DFT results

crystal & space group & functional & remark & energy of mixing ΔE$_{mix}$ (reference states: BeCd$_3$Te$_4$ and BeMg$_3$Te$_4$, both in space group P-43m) [meV per atom] \\
\hline
BeMg2CdTe4 & P-42m & SCAN & doubtful: it includes the strain energy of another functional's geometry & -0.593 \\